DFT results

TiN/o-Hf0.5Zr0.5O2/TiN stack in short circuit ((001)-oriented Pca2_1 film, Ti-terminated (111) electrodes), 8 cation planes thick, ordered alloy, rock-salt TiN strained to fit the film, abrupt single-domain model, polarization counted from cubic fluorite, polarized from bottom to top, with one added O atom between cation planes 5 and 6 from the bottom, one per 79 Å², neutral cell | RPBE on r²SCAN+rVV10 geometries (remark: not checked against measurements; the added atom left the layer that it was put in; the film became distorted at an interface) | formation energy of the added O (relative to O2 at 0 K, uncorrected) -3.90 eV
the reaction HCOOH* → CHOH* + O* on Mo(321) precovered with 10.8 F per nm², 1.11 nm² cell | harmonic transition-state theory on r²SCAN+rVV10//rev-vdW-DF2 (remark: the same calculation in rev-vdW-DF2 missed its lab check on clean surfaces' barriers; any barrier to entering the layer is left out) | log10 of the reaction probability per collision from the gas (300 °C, if the layer doesn't block it) -0.9
a-GaZnO (Ga:Zn = 1:5), Zn atom (bonded to 4 O; to 5 O without the defect; 2.86 Å from the defect) at interstitial H (charge +1; as a hydroxyl; nearest metals Ga at 2.5 Å, Zn at 2.6 Å, Zn at 2.9 Å, Zn at 2.9 Å and Zn at 3.0 Å) | r2SCAN meta-GGA (remark: not checked against measurements; a learned potential made the glass; without the cell's charged background, about 0.2 eV higher per unit of positive charge; with the core hole its sign may differ) | initial-state Zn 1s binding-energy shift (relative to its element's mean in the defect-free film) 0.51 eV | initial-state Zn 1s binding-energy shift (relative to the same atom without the defect) 0.23 eV
Si at the Σ9 (111)/(-1-15)[1-10] asymmetric tilt grain boundary in fcc Cu, one solute atom per 1.00 nm² | GGA-PBEsol (remark: only its sign in r2SCAN was checked against measurements) | Rice-Wang change in the work of separation per solute atom (negative if embrittling) (solute at its most stable site on either fracture surface) -0.17 eV
monoclinic HfO2, Ca dopant on a Hf site next to a W dopant on a Hf site (Ca_Hf–W_Hf), charge -2, spin 1, about C1 symmetry, nucleus: W with 7 O at 1.97 to 2.21 Å, part of the defect and with the most spin | PBEsol on HSE06 geometries (remark: transition-metal guests' couplings missed their lab check; much of the isotropic part may be the PAW potential's error; the PAW potential made test molecules' isotropic parts too large; the orbital term is left out, and may be large; the isotropic part lacks core polarization) | isotropic ¹⁸³W hyperfine coupling a -109 MHz
tetragonal WSi2 (I4/mmm), Si vacancy (V_Si) | RPBE + transition-state theory with r²SCAN vibrations (remark: the same calculation in r2SCAN missed its lab check on diffusion in compounds) | log10 of the defect's own diffusion coefficient in cm²/s at 300 °C (along c) -11.4
clean TiN(100) slab, C atom (in C9H24N3Zr; bonded to 3 H and N; one of 3 alike) of the adsorbed product of the step Zr(NEtMe)4 → Zr(NEtMe)3* + NEtMe*, coverage 0.86 per nm² | RPBE ΔSCF on r²SCAN+rVV10 geometries (remark: its lab check passed, but had no case like this; the product may have lower forms; the hole is probably overscreened in this small cell) | core-level C 1s binding energy (from the Fermi level, calibrated to one measured line) 286.59 eV
a-InGaO (In:Ga = 2:1), O atom (bonded to 3 In and 1 Ga at 1.92 to 2.29 Å), defect-free, quenched sample 5 | r²SCAN with semicore states (remark: such values missed their lab check; a learned potential made the glass) | quadrupole coupling C_Q of ¹⁷O -2.98 MHz